First-principles data

Compound; Space group; Functional; Remark; Calculated E_g [eV]
Cr2O5Ti; C2/c; HSE06 hybrid DFT; -; 3.20
AgBa4Ca; C2/c; r2SCAN meta-GGA; -; 0.00
AsIn2Rh5; Pbam; HSE06 hybrid DFT; -; 0.00
Rb5Te3; I4/m; HSE06 hybrid DFT; -; 1.05
CeLaSi3; Cmcm; r2SCAN meta-GGA; -; 0.00
H3ILiN; Cmc21; HSE06 hybrid DFT; -; 5.25
MgS8Ti4; C2/m; HSE06 hybrid DFT; -; 0.00
Ba4Cu3ScO9; Pm-3n; HSE06 hybrid DFT; -; 0.00
C17H9ClO3; P-1; r2SCAN+rVV10; -; 2.62
AgInZr; P-6m2; HSE06 hybrid DFT; -; 0.00
Ho2CdS4; Fd-3m; HSE06 hybrid DFT; 4f levels left out; 2.05
LiO8Pa2Ta; Cmmm; HSE06 hybrid DFT; -; 4.49